Si2CGe (P3m1), neutral Si vacancy (site 1 of 6), 36-atom cell, from the pure elements / DFT (PBEsol) (remark: doubtful: it includes the strain energy of another functional's geometry) / E$_{form}$: -1.29 eV
MoRu3 (P63/mmc), (0001) surface, 6.5 Å film / DFT (r2SCAN) (remark: doubtful: it includes the strain energy of another functional's geometry) / surface energy per unit area: 2.63 J/m2
cubic SrCaTi$_2$O$_6$ (Fm$\bar{3}$m) / DFT-LDA / arithmetic mean of the Voigt and Reuss shear moduli: 121.7 GPa / Young's modulus (Voigt–Reuss–Hill average): 304.3 GPa
HfPtSeSTe$_2$, atomically thin sheet / rev-vdW-DF2 (remark: doubtful) / vacuum work function: 4.56 eV
NbZrN2 (P-6m2), (11-20) surface, 6.1 Å film / DFT (r2SCAN) / vacuum work function: 3.85 eV
trigonal NiTeSe (P3m1) / DFT (PBEsol) / lattice parameter a: 3.697 angstrom / unit-cell edge length c: 4.906 angstrom
WMo2ReS8 (Pmm2), Bi substituting for Mo (site 2 of 2), 1 in 4 / LAK (remark: doubtful: it includes the strain energy of another functional's geometry) / substitutional energy: 6.28 eV
orthorhombic SnBi (Cmce) / DFT (r2SCAN) (remark: doubtful: it includes the strain energy of another functional's geometry) / E$_f$: 0.17 eV per atom
rhombohedral ordered Sc$_{0.5}$In$_{0.5}$N (R$\bar{3}$m), neutral In-on-Sc antisite defect, 28 atoms per supercell, pure elements as reference / PET-MAD-S 1.6 (machine-learned potential) / E$_{form}$: 4.81 eV
Ru2Pt2NiAl5 (P4mm), neutral Ru vacancy (next to 8 Al, 1 Pt and 5 Ru), 40-atom cell, from the pure elements / DFT (r2SCAN) (remark: doubtful: it includes the strain energy of another functional's geometry) / E$_{form}$: 1.77 eV
orthorhombic CoNiGeSi (110) surface (Pmm2), film thickness 8.9 Å / DFT (PBEsol) / vacuum work function: 4.86 eV
cubic Mg$_4$TeO$_7$ (F$\bar{4}$3m), Ga atom occupying a Mg lattice site, 1 out of 8 / DFT (PBE) / calculated E$_{gap}$ (HOMO-LUMO): 0.000 eV
rhombohedral Zn$_3$CS (R32), neutral C self-interstitial, 30 atoms per supercell, pure elements as reference / DFT (PBE) / E$_{form}$: 1.60 eV
tetragonal Sr$_2$HfTiO$_6$ (I4/m) / DFT (PBE) (remark: doubtful) / harmonic mean of the directional hole effective masses: 1.783 m0
tetragonal CuGa$_5$Se$_8$ (P$\bar{4}$2m), neutral vacancy on the Ga sublattice (site 2 of 2), 28 atoms per supercell, pure elements as reference / DFT (PBEsol) / E$_{form}$: 2.73 eV
Ga6SeS5, sheet / DFT-LDA (remark: doubtful) / EA: 3.98 eV